Calculated properties

At the r²SCAN level, an O atom (bonded to 2 In and 1 Ga; 3.92 Å from the defect) at interstitial H (charge -1; as H on metal; nearest metals In at 1.9 Å, In at 2.0 Å, Ga at 2.7 Å, In at 3.1 Å and Zn at 3.2 Å) in amorphous indium gallium zinc oxide with an atomic ratio of In:Ga:Zn = 2:3:1 (remark: not checked against measurements; a learned potential made the glass; usually not the lowest form at this charge; includes a lasting rearrangement of the glass; without the cell's charged background, about 0.2 eV higher per unit of positive charge; with the core hole its sign may differ) shows an initial-state O 1s core-level shift (CLS) from the mean O binding energy in the defect-free film of -0.31 eV and an initial-state chemical shift of the O 1s XPS binding energy from the same atom's defect-free value of 0.06 eV.
According to r²SCAN, an O atom (bonded to 3 Ga; 3.23 Å from the defect) at an O vacancy (charge 0; the missing O was bonded to 3 Ga; nearest metals Ga at 1.4 Å, Ga at 1.6 Å, Ga at 2.6 Å, Ga at 3.3 Å and Ga at 3.3 Å) in Ga-Zn-O in the amorphous phase (Ga:Zn at. ratio 5:1) (remark: not checked against measurements; a learned potential made the glass; includes a lasting rearrangement of the glass; with the core hole its sign may differ) has an initial-state O 1s core-level shift (CLS) from the mean O binding energy in the defect-free film of 0.00 eV and an initial-state chemical shift of the O 1s XPS binding energy from the same atom's defect-free value of -0.20 eV.
At the r²SCAN level, an O atom (neighbours In at 2.13 Å (which has 5 O), In at 2.14 Å (5 O), In at 2.29 Å (5 O), In at 2.29 Å (5 O); 2.79 Å from the defect) at an O vacancy (charge +2; the missing O was bonded to 3 In and 1 Zn; nearest metals In at 2.0 Å, Zn at 2.2 Å, In at 2.2 Å, In at 2.9 Å and Zn at 3.1 Å) in amorphous indium gallium zinc oxide with an atomic ratio of In:Ga:Zn = 10:1:1 (remark: not checked against measurements; a learned potential made the glass; includes a lasting rearrangement of the glass; without the cell's charged background, about 0.2 eV higher per unit of positive charge; with the core hole its sign may differ) shows an initial-state O 1s core-level shift (CLS) from the mean O binding energy in the defect-free film of 0.70 eV and an initial-state chemical shift of the O 1s XPS binding energy from the same atom's defect-free value of 0.68 eV.
According to r²SCAN, an O atom (bonded to 1 Ga and 3 Zn; 3.16 Å from the defect) at an O vacancy with one H 2.8 Å away (charge -1; as H on metal; the missing O was bonded to 3 Ga; the metals nearest to the vacant site are Ga at 1.5 Å, Ga at 1.6 Å, Ga at 2.5 Å, Zn at 3.3 Å and Zn at 3.7 Å) in Ga-Zn-O in the amorphous phase (Ga:Zn at. ratio 1:2) (remark: not checked against measurements; a learned potential made the glass; metals trap two of the electrons, and in HSE06 such forms are almost never as stable as charge +1; without the cell's charged background, about 0.2 eV higher per unit of positive charge; with the core hole its sign may differ) has an initial-state O 1s core-level shift (CLS) from the mean O binding energy in the defect-free film of 0.37 eV and an initial-state chemical shift of the O 1s XPS binding energy from the same atom's defect-free value of 0.37 eV.
At the r²SCAN level, an O atom (bonded to 1 In, 1 Ga and 1 Zn; to 2 In, 1 Ga and 1 Zn without the defect; 3.48 Å from the defect) at interstitial H (charge -1; as a hydroxyl; nearest metals Ga at 2.4 Å, Ga at 2.5 Å, In at 2.6 Å, In at 2.9 Å and Ga at 3.3 Å) in amorphous indium gallium zinc oxide with an atomic ratio of In:Ga:Zn = 3:2:1 (remark: not checked against measurements; a learned potential made the glass; metals trap two of the electrons, and in HSE06 such forms are almost never as stable as charge +1; without the cell's charged background, about 0.2 eV higher per unit of positive charge; with the core hole its sign may differ) shows an initial-state O 1s core-level shift (CLS) from the mean O binding energy in the defect-free film of -0.08 eV and an initial-state chemical shift of the O 1s XPS binding energy from the same atom's defect-free value of -0.20 eV.
At the r²SCAN level, an O atom (bonded to 3 In; 3.08 Å from the defect) at interstitial H (charge -1; as H on metal; nearest metals Ga at 1.7 Å, In at 1.9 Å, Ga at 3.0 Å, In at 3.2 Å and In at 3.4 Å) in In-Ga-O in the amorphous phase (In:Ga at. ratio 2:1) (remark: not checked against measurements; a learned potential made the glass; the structure isn't a minimum in HSE06; usually not the lowest form at this charge; without the cell's charged background, about 0.2 eV higher per unit of positive charge; with the core hole its sign may differ) shows an initial-state O 1s core-level shift (CLS) from the mean O binding energy in the defect-free film of -0.27 eV and an initial-state chemical shift of the O 1s XPS binding energy from the same atom's defect-free value of -0.03 eV.
According to r²SCAN, an O atom (bonded to 2 In and 2 Zn; 2.77 Å from the defect) at interstitial H (charge -1; as a hydroxyl; nearest metals Zn at 2.3 Å, Zn at 2.5 Å, Zn at 2.7 Å, In at 2.7 Å and In at 2.7 Å) in amorphous In-Zn oxide (In:Zn = 1:3) (remark: not checked against measurements; a learned potential made the glass; it may ionize in a larger cell; metals trap two of the electrons, and in HSE06 such forms are almost never as stable as charge +1; without the cell's charged background, about 0.2 eV higher per unit of positive charge; with the core hole its sign may differ) has an initial-state O 1s core-level shift (CLS) from the mean O binding energy in the defect-free film of 0.15 eV and an initial-state chemical shift of the O 1s XPS binding energy from the same atom's defect-free value of -0.27 eV.
At the r²SCAN level, an O atom (bonded to 3 Ga; 3.81 Å from the defect) at an O vacancy holding two H (charge +2; as one H on metal and a hydroxyl; the missing O was bonded to 2 Ga and 1 Zn; nearest metals Ga at 1.7 Å, Zn at 2.0 Å, Ga at 2.5 Å, Zn at 2.9 Å and Ga at 3.1 Å) in Ga-Zn-O in the amorphous phase (Ga:Zn at. ratio 2:1) (remark: not checked against measurements; a learned potential made the glass; includes a lasting rearrangement of the glass; without the cell's charged background, about 0.2 eV higher per unit of positive charge; with the core hole its sign may differ) shows an initial-state O 1s core-level shift (CLS) from the mean O binding energy in the defect-free film of 0.87 eV and an initial-state chemical shift of the O 1s XPS binding energy from the same atom's defect-free value of -0.02 eV.
According to r²SCAN, an O atom (bonded to 2 In and 1 Ga; 2.61 Å from the defect) at an O vacancy with one H 3.3 Å away (charge -1; as H on metal; the missing O was bonded to 1 In and 2 Ga; the metals nearest to the vacant site are In at 1.5 Å, Ga at 1.7 Å, Ga at 2.7 Å, Ga at 3.5 Å and In at 3.7 Å) in In-Ga-O in the amorphous phase (In:Ga at. ratio 1:1) (remark: not checked against measurements; a learned potential made the glass; metals trap two of the electrons, and in HSE06 such forms are almost never as stable as charge +1; without the cell's charged background, about 0.2 eV higher per unit of positive charge; with the core hole its sign may differ) has an initial-state O 1s core-level shift (CLS) from the mean O binding energy in the defect-free film of 0.32 eV and an initial-state chemical shift of the O 1s XPS binding energy from the same atom's defect-free value of 0.77 eV.
At the r²SCAN level, an O atom (bonded to 4 Ga; 3.82 Å from the defect) at interstitial H (charge +1; as a hydroxyl; nearest metals Ga at 2.3 Å, Ga at 2.5 Å, In at 2.5 Å, Ga at 2.6 Å and Ga at 3.0 Å) in amorphous In-Ga oxide (In:Ga = 1:5) (remark: not checked against measurements; a learned potential made the glass; without the cell's charged background, about 0.2 eV higher per unit of positive charge; with the core hole its sign may differ) shows an initial-state O 1s core-level shift (CLS) from the mean O binding energy in the defect-free film of 0.07 eV and an initial-state chemical shift of the O 1s XPS binding energy from the same atom's defect-free value of 0.04 eV.
According to r²SCAN, an O atom (bonded to 3 Ga; 3.56 Å from the defect) at an O vacancy with one H 2.7 Å away (charge -1; as H on metal; the missing O was bonded to 1 In, 1 Ga and 1 Zn; the metals nearest to the vacant site are In at 1.3 Å, Ga at 1.6 Å, Zn at 2.7 Å, In at 3.1 Å and Ga at 3.4 Å) in amorphous InGaZnO4 (cooled at 270 K/ps) (remark: not checked against measurements; a learned potential made the glass; metals trap two of the electrons, and in HSE06 such forms are almost never as stable as charge +1; without the cell's charged background, about 0.2 eV higher per unit of positive charge; with the core hole its sign may differ) has an initial-state O 1s core-level shift (CLS) from the mean O binding energy in the defect-free film of 0.00 eV and an initial-state chemical shift of the O 1s XPS binding energy from the same atom's defect-free value of -0.19 eV.
At the r²SCAN level, an O atom (bonded to 3 In; 3.84 Å from the defect) at interstitial H (charge -1; as H on metal; nearest metals Zn at 1.7 Å, In at 1.9 Å, In at 2.7 Å, In at 3.1 Å and In at 3.2 Å) in In-Zn-O in the amorphous phase (In:Zn at. ratio 2:1) (remark: not checked against measurements; a learned potential made the glass; usually not the lowest form at this charge; without the cell's charged background, about 0.2 eV higher per unit of positive charge; with the core hole its sign may differ) shows an initial-state O 1s core-level shift (CLS) from the mean O binding energy in the defect-free film of -0.08 eV and an initial-state chemical shift of the O 1s XPS binding energy from the same atom's defect-free value of 0.19 eV.
According to r²SCAN, an O atom (neighbours Zn at 1.98 Å (which has 4 O), Ga at 2.00 Å (5 O), Zn at 2.05 Å (4 O), In at 2.28 Å (6 O)) in amorphous indium gallium zinc oxide with an atomic ratio of In:Ga:Zn = 2:1:3 (quenched, defect-free, sample ID 6) (remark: not checked against measurements; a learned potential made the glass) has an initial-state O 1s core-level shift (CLS) from the mean O binding energy in the defect-free film of 0.46 eV.
At the r²SCAN level, an O atom (neighbours Ga at 1.86 Å (which has 4 O), In at 2.07 Å (6 O), In at 2.09 Å (6 O); 2.92 Å from the defect) at an O vacancy (charge +2; the missing O was bonded to 4 In; nearest metals In at 2.5 Å, In at 2.6 Å, In at 2.7 Å, In at 2.8 Å and Ga at 2.9 Å) in amorphous In-Ga oxide (In:Ga = 3:1) (remark: not checked against measurements; a learned potential made the glass; without the cell's charged background, about 0.2 eV higher per unit of positive charge; with the core hole its sign may differ) shows an initial-state O 1s core-level shift (CLS) from the mean O binding energy in the defect-free film of -0.25 eV and an initial-state chemical shift of the O 1s XPS binding energy from the same atom's defect-free value of -0.63 eV.
According to r²SCAN, an O atom (of a hydroxyl; neighbours Zn at 1.99 Å (which has 4 O), Ga at 2.04 Å (5 O), Zn at 2.17 Å (4 O); H at 0.983 Å; 0.98 Å from the defect) at an O vacancy holding two H (charge +2; as one H on metal and a hydroxyl; the missing O was bonded to 1 In, 1 Ga and 1 Zn; nearest metals Ga at 2.1 Å, Zn at 2.2 Å, In at 2.7 Å, Ga at 2.8 Å and Zn at 3.1 Å) in amorphous indium gallium zinc oxide with an atomic ratio of In:Ga:Zn = 1:4:1 (remark: not checked against measurements; a learned potential made the glass; without the cell's charged background, about 0.2 eV higher per unit of positive charge; with the core hole its sign may differ) has an initial-state O 1s core-level shift (CLS) from the mean O binding energy in the defect-free film of 1.33 eV and an initial-state chemical shift of the O 1s XPS binding energy from the same atom's defect-free value of 1.70 eV.
According to r²SCAN, an O atom (bonded to 1 In and 2 Ga; to 2 In and 1 Ga without the defect; 1.89 Å from the defect) at an O vacancy (charge 0; the missing O was bonded to 3 Ga; nearest metals Ga at 1.5 Å, Ga at 1.6 Å, Ga at 2.6 Å, In at 3.1 Å and Ga at 3.4 Å) in In-Ga-O in the amorphous phase (In:Ga at. ratio 1:2) (remark: not checked against measurements; a learned potential made the glass; with the core hole its sign may differ) has an initial-state O 1s core-level shift (CLS) from the mean O binding energy in the defect-free film of -0.55 eV and an initial-state chemical shift of the O 1s XPS binding energy from the same atom's defect-free value of -0.27 eV.
At the r²SCAN level, an O atom (bonded to 2 In and 2 Zn; 3.03 Å from the defect) at an O vacancy with one H 3.7 Å away (charge -1; as H on metal; the missing O was bonded to 2 In and 2 Zn; the metals nearest to the vacant site are Zn at 1.8 Å, In at 2.0 Å, Zn at 2.3 Å, In at 2.7 Å and In at 3.4 Å) in amorphous indium gallium zinc oxide with an atomic ratio of In:Ga:Zn = 5:1:6 (remark: not checked against measurements; a learned potential made the glass; it may ionize in a larger cell; metals trap two of the electrons, and in HSE06 such forms are almost never as stable as charge +1; without the cell's charged background, about 0.2 eV higher per unit of positive charge; with the core hole its sign may differ) shows an initial-state O 1s core-level shift (CLS) from the mean O binding energy in the defect-free film of 0.26 eV and an initial-state chemical shift of the O 1s XPS binding energy from the same atom's defect-free value of -0.06 eV.
At the r²SCAN level, an O atom (neighbours Ga at 1.88 Å (which has 4 O), In at 2.20 Å (5 O), In at 2.22 Å (6 O), In at 2.32 Å (6 O)) in amorphous indium gallium zinc oxide with an atomic ratio of In:Ga:Zn = 4:1:1 (quenched, defect-free, sample ID 7) (remark: not checked against measurements; a learned potential made the glass) shows an initial-state O 1s core-level shift (CLS) from the mean O binding energy in the defect-free film of 0.33 eV.
According to r²SCAN, an O atom (bonded to 1 In and 3 Zn; 3.70 Å from the defect) at interstitial H (charge -1; as a hydroxyl; nearest metals Zn at 2.5 Å, In at 2.6 Å, In at 2.6 Å, In at 2.7 Å and In at 3.1 Å) in In-Zn-O in the amorphous phase (In:Zn at. ratio 5:1) (remark: not checked against measurements; a learned potential made the glass; it may ionize in a larger cell; metals trap two of the electrons, and in HSE06 such forms are almost never as stable as charge +1; includes a lasting rearrangement of the glass; without the cell's charged background, about 0.2 eV higher per unit of positive charge; with the core hole its sign may differ) has an initial-state O 1s core-level shift (CLS) from the mean O binding energy in the defect-free film of -0.39 eV and an initial-state chemical shift of the O 1s XPS binding energy from the same atom's defect-free value of -0.21 eV.
At the r²SCAN level, an O atom (bonded to 1 In and 2 Zn; 3.67 Å from the defect) at an O vacancy with one H 2.2 Å away (charge -1; as H on metal; the missing O was bonded to 2 In and 1 Zn; the metals nearest to the vacant site are Zn at 1.7 Å, In at 1.7 Å, In at 1.9 Å, Zn at 3.1 Å and Zn at 3.5 Å) in amorphous In-Zn oxide (In:Zn = 1:1) (remark: not checked against measurements; a learned potential made the glass; it may ionize in a larger cell; metals trap two of the electrons, and in HSE06 such forms are almost never as stable as charge +1; without the cell's charged background, about 0.2 eV higher per unit of positive charge; with the core hole its sign may differ) shows an initial-state O 1s core-level shift (CLS) from the mean O binding energy in the defect-free film of -0.91 eV and an initial-state chemical shift of the O 1s XPS binding energy from the same atom's defect-free value of -0.01 eV.
According to r²SCAN, an O atom (bonded to 2 In and 2 Zn; 2.40 Å from the defect) at an O vacancy holding one H (charge +1; as H on metal; the missing O was bonded to 1 Ga and 3 Zn; nearest metals Ga at 1.7 Å, Zn at 2.0 Å, Zn at 2.1 Å, Zn at 2.6 Å and Zn at 3.4 Å) in amorphous In-Ga-Zn oxide (In:Ga:Zn = 1:3:6) (remark: not checked against measurements; a learned potential made the glass; without the cell's charged background, about 0.2 eV higher per unit of positive charge; with the core hole its sign may differ) has an initial-state O 1s core-level shift (CLS) from the mean O binding energy in the defect-free film of 0.40 eV and an initial-state chemical shift of the O 1s XPS binding energy from the same atom's defect-free value of 0.48 eV.
According to r²SCAN, an O atom (of a hydroxyl; neighbours In at 2.10 Å (which has 6 O), In at 2.27 Å (6 O), In at 2.48 Å (7 O); H at 0.973 Å; 0.97 Å from the defect) at interstitial H (charge +1; as a hydroxyl; nearest metals In at 2.4 Å, In at 2.4 Å, In at 2.5 Å, In at 2.7 Å and In at 3.5 Å) in amorphous In2O3 (a-In2O3) (remark: not checked against measurements; a learned potential made the glass; the structure isn't a minimum in HSE06; without the cell's charged background, about 0.2 eV higher per unit of positive charge; with the core hole its sign may differ) has an initial-state O 1s core-level shift (CLS) from the mean O binding energy in the defect-free film of 1.14 eV and an initial-state chemical shift of the O 1s XPS binding energy from the same atom's defect-free value of 1.56 eV.
According to r²SCAN, an O atom (bonded to 4 Zn; 3.68 Å from the defect) at interstitial H (charge +1; as a hydroxyl; nearest metals In at 2.5 Å, Zn at 2.5 Å, Zn at 2.6 Å, Zn at 2.8 Å and Zn at 2.8 Å) in In-Zn-O in the amorphous phase (In:Zn at. ratio 1:5) (remark: not checked against measurements; a learned potential made the glass; includes a lasting rearrangement of the glass; without the cell's charged background, about 0.2 eV higher per unit of positive charge; with the core hole its sign may differ) has an initial-state O 1s core-level shift (CLS) from the mean O binding energy in the defect-free film of -0.50 eV and an initial-state chemical shift of the O 1s XPS binding energy from the same atom's defect-free value of -0.01 eV.
According to r²SCAN, an O atom (bonded to 3 In and 1 Zn; 3.25 Å from the defect) at an O vacancy (charge 0; the missing O was bonded to 2 In, 1 Ga and 1 Zn; nearest metals Ga at 2.2 Å, Zn at 2.2 Å, In at 2.3 Å, In at 2.6 Å and In at 3.0 Å) in amorphous indium gallium zinc oxide with an atomic ratio of In:Ga:Zn = 2:1:1 (remark: not checked against measurements; a learned potential made the glass; includes a lasting rearrangement of the glass; with the core hole its sign may differ) has an initial-state O 1s core-level shift (CLS) from the mean O binding energy in the defect-free film of 0.09 eV and an initial-state chemical shift of the O 1s XPS binding energy from the same atom's defect-free value of -0.15 eV.